Calculated properties

PET-MAD-S 1.6 (machine-learned potential) run on Ti-W-Cu compound Ti₂W₂Cu₃ [P3m1] finished: C44 = 65.00 GPa, Poisson's ratio (Hill) = 0.287, polycrystalline longitudinal elastic wave velocity vl = 4.961 km/s, transverse acoustic velocity vT in polycrystalline form = 2.712 km/s, θD^el = 373.8 K